Computed values

fluorinated monoclinic HfO2(-111), with 18.3 F per nm², after adding 6.1 HF per nm², one impact of a neutral 50 eV Ar atom, normal incidence, impact line 1.12 Å from a H atom 2.2 Å below the top and 0.58 Å from an O atom 2.9 Å below the top, slab at 0 K | RPBE molecular dynamics (remark: not checked against measurements; one trajectory, not a mean) | Ar kinetic energy after reflection: 2.67 eV | ratio of outgoing to incoming kinetic energy for scattered argon: 5.3 %
amorphous SiO2 covered with Si-CH3 at 4.1 per 100 Å², one impact of a neutral 25 eV Kr atom, normal incidence, trajectory passing 0.98 Å from a H atom 1.2 Å above the top and 1.54 Å from a H atom 1.4 Å above the top, slab at 0 K, depth measured down from the host's highest atom, negative above it | r2SCAN molecular dynamics (remark: the total energy wasn't well conserved; one trajectory, not a mean; a learned potential made the glass) | ΔE_pot(t = 50.8 fs): 7.54 eV | ΔE_pot(t = 64.5 fs): 10.86 eV | ΔE_pot(t = 174.6 fs): 9.08 eV | ΔE_pot(t = 349.4 fs): 8.45 eV | ΔE_pot(t = 489.4 fs): 7.33 eV | ΔE_pot(t = 668.7 fs): 4.43 eV